{"formula": "In5Ga3Te4Se4", "sg": "P3m1", "xc": "r²SCAN+D3(BJ)", "conduction-band effective mass [m_e]": 0.11}
{"formula": "SrCa2Tl4O9", "sg": "R32, rhombohedral", "xc": "r2SCAN meta-GGA", "conduction-band effective mass [m_e]": 0.31}
{"formula": "La2As4O8BrCl", "sg": "I4/mmm", "xc": "DFT (PBEsol)", "remark": "doubtful: the gap is so narrow that the bands may be inverted", "conduction-band effective mass [m_e]": 0.18}
{"formula": "beta-Ge3N4", "sg": "P63/m, hexagonal", "xc": "DFT (PBEsol)", "conduction-band effective mass [m_e]": 0.25}
{"formula": "LuGa2Al4P7", "sg": "Imm2, orthorhombic", "xc": "DFT (PBEsol)", "conduction-band effective mass [m_e]": 2.10}
{"formula": "C6Br4O6Ru2", "sg": "C2/m, monoclinic", "xc": "r²SCAN+rVV10", "remark": "doubtful", "conduction-band effective mass [m_e]": 3.12}
{"formula": "Sr2AlNbO6", "sg": "Fm-3m, cubic", "case": "(001)-plane biaxial strain: +3%", "xc": "LMBJ", "remark": "doubtful", "conduction-band effective mass [m_e]": 1.34}
{"formula": "BaCuTeF", "sg": "P4/nmm, tetragonal", "case": "at the lattice parameters of BaCuSeF", "xc": "DFT (PBEsol)", "conduction-band effective mass [m_e]": 0.34}
{"formula": "GaS", "sg": "R-3m, rhombohedral", "case": "+1.2% [11-20] uniaxial strain", "xc": "r²SCAN+D3(BJ)", "remark": "doubtful", "conduction-band effective mass [m_e]": 0.50}
{"formula": "GaB4As3PSb", "sg": "P1", "case": "at 6 GPa", "xc": "DFT (PBEsol)", "remark": "doubtful", "conduction-band effective mass [m_e]": 0.30}
{"formula": "Cd4Ga6O12S", "sg": "I-43m, cubic", "xc": "DFT (PBEsol)", "conduction-band effective mass [m_e]": 0.24}
{"formula": "SnO", "sg": "Pmn21, orthorhombic", "case": "+4.5% [100]/[001] shear strain", "xc": "rev-vdW-DF2", "conduction-band effective mass [m_e]": 0.34}
{"formula": "Pb4GeSTe4", "sg": "I4mm", "xc": "r2SCAN meta-GGA", "conduction-band effective mass [m_e]": 0.42}
{"formula": "Sr2ScAuO6", "sg": "Fm-3m", "case": "at 3 GPa", "xc": "HSE06 hybrid DFT", "remark": "doubtful", "conduction-band effective mass [m_e]": 0.52}
{"formula": "KLiZnTe2", "sg": "I-4m2, tetragonal", "xc": "DFT-LDA", "conduction-band effective mass [m_e]": 0.15}
{"formula": "Ta2O5", "sg": "C2/m, monoclinic", "case": "+0.8% [001] uniaxial strain", "xc": "r2SCAN meta-GGA", "remark": "doubtful: it relaxed to a cell whose proportions differ from the given one's by over 8%", "conduction-band effective mass [m_e]": 0.76}
{"formula": "CsAuHgTe2", "sg": "Cmme, orthorhombic", "xc": "DFT (PBEsol)", "conduction-band effective mass [m_e]": 0.38}
{"formula": "Bi2Al2Te3S3", "sg": "Pm", "xc": "r²SCAN+rVV10", "conduction-band effective mass [m_e]": 0.26}
{"formula": "CaB2O3F2", "sg": "P31m, trigonal", "xc": "DFT (PBEsol)", "conduction-band effective mass [m_e]": 0.62}
{"formula": "C7H10NO5P", "sg": "P-1, triclinic", "xc": "optB86b-vdW", "conduction-band effective mass [m_e]": 2.94}
{"formula": "SrGe2Br6", "sg": "C2/m", "xc": "HSE06 hybrid DFT", "conduction-band effective mass [m_e]": 0.60}
{"formula": "MnNiTe", "sg": "R3m, rhombohedral", "xc": "r2SCAN meta-GGA", "remark": "doubtful", "conduction-band effective mass [m_e]": 0.07}
{"formula": "hexagonal BaF2", "case": "P = 16 GPa", "xc": "DFT-LDA", "conduction-band effective mass [m_e]": 0.48}
{"formula": "SrZnSSe", "sg": "R3m, rhombohedral", "xc": "LDA+U", "conduction-band effective mass [m_e]": 0.14}